orthorhombic Pd2AuSn [Pmmm], on the lattice of Pd2CuSn
functional: r2SCAN meta-GGA
avg. NN distance rNN: 2.758 Å
avg. NN distance at the Au site (12 neighbors): 2.808 Å

tetragonal Fe3Pt12Al [P4/mmm], +2.25% biaxial strain in the (001) plane, other dimensions held
functional: DFT (PBEsol)
avg. NN distance rNN: 2.750 Å
d_min(Fe–first shell): 2.742 Å
longest Fe–X distance (X = first-shell neighbor): 2.798 Å

trigonal CsRbCdFeH6 [P3m1], on the lattice of CsRbMgFeH6
functional: HSE06 hybrid DFT
avg. NN distance rNN: 1.930 Å
avg. NN distance at the Cd site (6 neighbors): 2.093 Å

D019 Fe3Ga, spins up-up-down
functional: DFT (PBEsol)
avg. NN distance rNN: 2.471 Å

tetragonal MoAg4 [I4/mmm], on the lattice of MoPt4
functional: r2SCAN meta-GGA
avg. NN distance rNN: 2.748 Å
avg. NN distance at the Ag site (12 neighbors): 2.781 Å

trigonal Au2In2Sb [P-3m1], +2% biaxial strain in the (0001) plane, other dimensions held
functional: r2SCAN meta-GGA
avg. NN distance rNN: 2.843 Å
d_min(Au–first shell): 2.795 Å

tetragonal Lu3PdNi2 [P4/mmm], on the lattice of Sc3PdNi2
functional: r2SCAN meta-GGA
avg. NN distance rNN: 2.749 Å
mean first-shell distance ⟨R⟩ for the Lu site: 2.919 Å

tetragonal BeCd4S5 [I-4], +2.25% biaxial strain in the (001) plane, other dimensions held
functional: HSE06 hybrid DFT
avg. NN distance rNN: 2.368 Å
d_min(Be–first shell): 2.173 Å
longest Be–X distance (X = first-shell neighbor): 2.173 Å

monoclinic Ca2Y3TiO8 [Cm], on the lattice of Ca2Y3LuO8
functional: r2SCAN meta-GGA
avg. NN distance rNN: 2.205 Å
avg. NN distance at the Ti site (6 neighbors): 2.150 Å

trigonal Mg2NbO3 [P-3m1], on the lattice of Mg2VO3
functional: r2SCAN meta-GGA
avg. NN distance rNN: 2.044 Å
avg. NN distance at the Nb site (6 neighbors): 2.245 Å

Bi5CN4 [I4/m]
functional: DFT (PBEsol)
remark: doubtful
avg. NN distance rNN: 2.289 Å
a-axis length: 8.266 Å
cell length c: 4.927 Å
avg. NN distance at the Bi site (6 neighbors): 2.578 Å

monoclinic InGa2Se4 [Pm], on the lattice of InGa2S4
functional: r2SCAN+D3(BJ)
avg. NN distance rNN: 2.519 Å
mean first-shell distance ⟨R⟩ for the Se site: 2.612 Å

SrAl2 [P6/mmm], on the lattice of SrGa2
functional: DFT (PBEsol)
avg. NN distance rNN: 2.790 Å
avg. NN distance at the Al site (3 neighbors): 2.477 Å

rhombohedral Pb3SeO6 [R-3], on the lattice of Ba3SeO6
functional: HSE06 hybrid DFT
avg. NN distance rNN: 2.051 Å
mean first-shell distance ⟨R⟩ for the Pb site: 2.802 Å

orthorhombic VPd3 [Fmmm], +2% biaxial strain in the (001) plane, other dimensions held
functional: DFT (PBEsol)
avg. NN distance rNN: 2.740 Å
d_min(V–first shell): 2.740 Å
longest V–X distance (X = first-shell neighbor): 2.753 Å

trigonal Ru3MoN2 [P3m1], on the lattice of Ta3MoN2
functional: r2SCAN meta-GGA
remark: doubtful: a control may not isolate what it is meant to, or may not be quite as described
avg. NN distance rNN: 2.059 Å
avg. NN distance at the Ru site (3 neighbors): 2.102 Å

YGaCl6 [R-3], on the lattice of BiGaCl6
functional: HSE06 hybrid DFT
avg. NN distance rNN: 2.418 Å
avg. NN distance at the Y site (6 neighbors): 2.659 Å

tetragonal RuFe2AlC [P4/mmm], spins up-up-down
functional: DFT (PBEsol)
avg. NN distance rNN: 2.047 Å

Cd2ZnWO6 [P21/c], +3% shear strain between [001] and [010]
functional: HSE06 hybrid DFT
avg. NN distance rNN: 2.001 Å
d_min(Cd–first shell): 2.234 Å
longest Cd–X distance (X = first-shell neighbor): 2.818 Å

monoclinic TiNbPd4 [C2/m], on the lattice of TiVPd4
functional: DFT (PBEsol)
avg. NN distance rNN: 2.692 Å
avg. NN distance at the Nb site (12 neighbors): 2.721 Å

TlYbS2 [P63/mmc], on the lattice of CsYbS2
functional: HSE06 hybrid DFT
avg. NN distance rNN: 2.914 Å
avg. NN distance at the Tl site (6 neighbors): 3.423 Å

monoclinic C4H10N2S4 [P21/c], +3% shear strain between [010] and [001]
functional: r2SCAN+D3(BJ)
avg. NN distance rNN: 1.218 Å
d_min(C–first shell): 1.086 Å
longest C–X distance (X = first-shell neighbor): 1.460 Å

rhombohedral Cu2AlInO4 [R-3m], on the lattice of Cu2InGaO4
functional: HSE06 hybrid DFT
avg. NN distance rNN: 1.919 Å
avg. NN distance at the Al site (6 neighbors): 2.025 Å

orthorhombic Y2AgGe6 [Amm2], on the lattice of Y2CuGe6
functional: r2SCAN meta-GGA
avg. NN distance rNN: 2.550 Å
avg. NN distance at the Ag site (5 neighbors): 2.491 Å